Calculations on substitutional As next to interstitial C in carbon (C) (Fd-3m) (charge -1, Cs symmetry, local vibrational mode: the 2nd highest of 5 found about its light atoms) with RPBE at r2SCAN's lattice (remark: the defect has a further local mode, which wasn't calculated) yield an ω_harm of 1650 cm⁻¹.
Calculations on a Cl atom (bonded to Si; one of 4 alike) of intact adsorbed SiCl4 on AlN(10-10) with one OH on each surface Al atom and one H on each surface N atom (coverage = 1.08/nm2) with PBEsol ΔSCF on r2SCAN+rVV10 geometries (remark: its lab check passed, but had no case like this; the surface is metastable, as it has a lower form; at best metastable, as a reacted form is lower) yield an EB(Cl 2p3/2) (adsorbate-free surface E_vac = 0, calibrated to one experimental line) of 203.17 eV.
With rev-vdW-DF2, we obtain for the reaction Hf(N(CH3)2)4(g) + SiH3N(CH3)2(g) → HfSi(s) + HN(CH3)2(g) + 4 CH3NCH2(g) + 3 H2(g) (remark: this method missed its lab check, putting depositions too far uphill) an electronic energy change of the reaction, ΔE of 5.14 eV, a Gibbs free energy change at 200 °C for gaseous reactants and products each at 1 bar of 0.68 eV, a Gibbs free energy change at 300 °C for gaseous reactants and products each at 1 bar of -0.12 eV and a Gibbs free energy change at 400 °C for gaseous reactants and products each at 1 bar of -0.92 eV.
Calculations on TaCl5/Pt(111), clean surface (molecularly adsorbed at 0.94 per nm²) with r2SCAN+rVV10 yield a shortest adsorbate–surface Ta–Pt distance of 2.52 angstrom, a shortest adsorbate–surface Cl–Pt distance of 2.40 angstrom and a largest Δd(Ta-Cl) on adsorption of 0.270 angstrom.
Calculations on vanadium incorporated on the Si sublattice in β-silicon nitride (P63/m) (charge 0, spin 1/2, about Cs symmetry, nucleus: N with 3 Si at 1.73 to 1.74 Å, 4.22 Å from the atom with the most spin, mean of 2 alike) with r2SCAN on HSE06 geometries (remark: in a test radical the isotropic part was over 25% off the all-electron value) yield an isotropic part of the nitrogen-14 hyperfine tensor of 0.94 MHz and a ¹⁴N anisotropic hyperfine constant b (A∥ = a + 2b) of 0.13 MHz.
With r2SCAN+rVV10//rev-vdW-DF2, we obtain for the reaction MoCp2Cl2* → MoCpCl2* + (Cp)* on Mo(110) precovered with 9.1 NH per nm² (surface cell area 1.75 nm²) (remark: the same calculation in rev-vdW-DF2 missed its lab check on clean surfaces' barriers; the layer has a lower arrangement that the search missed; the layer rearranges into a higher form than its reference, and a lower one may exist; the clean surface's value is doubtful; the clean surface was searched harder than the layer; only an estimate, as no saddle converged; it binds differently on the clean surface) a change in transition-state energy from the clean surface, with both energies relative to the gas of 2.03 eV.
Calculations on orthorhombic (oIII, Pca2_1) Hf0.5Zr0.5O2 with 1.56% of its oxygen sites left vacant without charge compensation (biaxially strained (+2%) (111) film, single Hf16Zr16O63 SQS, coherent polarization reversal through the tetragonal structure) with r2SCAN+rVV10 yield a volume per cation site at the transition state of 34.02 Å3 and a calculated bandgap energy (at the transition state) of 1.73 eV.
With r2SCAN with a full core hole, we obtain for an O atom (neighbours Ga at 1.84 Å (which has 4 O), In at 2.03 Å (4 O), In at 2.23 Å (4 O); 3.54 Å from the defect) at an O vacancy (charge 0; the missing O was bonded to 1 In and 2 Ga; nearest metals In at 1.6 Å, Ga at 1.7 Å, Ga at 2.4 Å, Ga at 3.2 Å and Ga at 3.7 Å) in amorphous In-Ga-O with In:Ga = 1:2 (remark: such values missed their lab check; a learned potential made the glass) an O K-edge NEXAFS onset shift referenced to the same atom without the defect of -0.74 eV and a ΔE_centroid (O K-edge XAS, relative to the same atom without the defect) of -0.04 eV.
Calculations on HfO2:(Sc,H) in the polar Pca2₁ phase, 6.25% cation-site Sc and 3.12% anion-site H (zero external stress, single Hf30Sc2O62H2 SQS cell, concerted ferroelectric switching by O migration across the cation layers via Pbcm) with r2SCAN+rVV10 (remark: not checked against measurements) yield a polarization switching barrier of 157.6 meV per formula unit, an energy of the switched state referenced to the as-built state, dopants staying on the same sites of -0.1 meV per formula unit and a Ps along c (ΔP/2) of 66.8 μC/cm2.
With HSE06 ΔSCF on r2SCAN+rVV10 geometries, we obtain for a Cl atom (in Cl3Ti; bonded to Ti) of the adsorbed product of the step O-H* + TiCl4 → O-TiCl3* + HCl on hydroxylated bixbyite Y2O3(111), with 3.1 bridging OH per nm² (coverage 0.52 per nm²) (remark: not checked against measurements; the product may have lower forms) a Cl 2p3/2 BE shift (reference: Cl attached to Ti in TiCl4 vapor) of -4.10 eV.
With PBEsol ΔSCF on r2SCAN geometries, we obtain for Be on Hf's site in monoclinic HfO2 (P21/c) (charge 0, atom: Hf with 7 O at 2.03 to 2.27 Å and 1 Be at 2.78 Å, 2.8 Å from the defect) (remark: such values missed their lab check, which had only other elements; metastable, as the same atoms form a lower defect; the frozen core may make Hf's shifts 10 to 20% too large) a Hf 4f core-level shift relative to the perfect crystal of -0.04 eV.
Calculations on yttrium diffusion along the Σ11 (113)[1-10] symmetric tilt grain boundary in face-centered cubic rhodium with RPBE (remark: the same calculation in r2SCAN missed its lab check) yield a segregation energy relative to the most stable site in bulk Rh (negative = favourable) of -0.66 eV.
With HSE06 on r2SCAN geometries, we obtain for an O atom (bonded to 1 In, 1 Ga and 1 Zn at 1.86 to 2.07 Å) in non-crystalline In–Ga–Zn oxide with [In]:[Ga]:[Zn] = 1:1:2 (quenched structure 7, no defects) (remark: such values missed their lab check; a learned potential made the glass) a C_Q(¹⁷O) of 3.38 MHz.
With r2SCAN+rVV10, we obtain for the etch step (*O)SiF3 + HF(g) + H2O(g) → *OH + H2O(g) + SiF4(g) (HF breaking the last Si-O back bond, with H2O as the proton's relay; once the site has reacted with 2 HF) on α-cristobalite SiO2(101) surface with 4.9 NH2 groups per nm² (1.63 nm² surface cell) (remark: this method missed its lab check on barriers; a better way to the gas may need less; a higher saddle may lie on the way; a lower path may exist; a proton is already shared or passed in the adsorbed state; the saddle covers only a later part of the step; the surface is metastable, as it has a lower form) an overall energy barrier (largest increase from any state to a subsequent one, including desorption) of 1.45 eV.
With rev-vdW-DF2//r2SCAN+rVV10, we obtain for the reaction Al* + 3 F* + NH3(g) → Al vacancy + AlF3(NH3)(g) at a top Al atom (originally bonded to 5 F) on AlF3 (amorphous) (1.39 nm² surface cell) (remark: not checked against measurements; one site of one small amorphous model) an overall energy of reaction per atom etched of 1.98 eV.
Calculations on an O atom (bonded to 3 In; 2.90 Å from the defect) at an O vacancy holding one H (charge -1; as H on metal; the missing O was bonded to 3 In and 1 Zn; nearest metals In at 1.7 Å, Zn at 1.7 Å, In at 2.1 Å, In at 2.5 Å and Ga at 3.6 Å) in InGaZnO4 in the amorphous state with LAK on r2SCAN geometries (remark: such values missed their lab check; a learned potential made the glass; it may ionize in a larger cell; metals trap two of the electrons, and in HSE06 such forms are almost never as stable as charge +1) yield a C_Q(¹⁷O) of 4.29 MHz.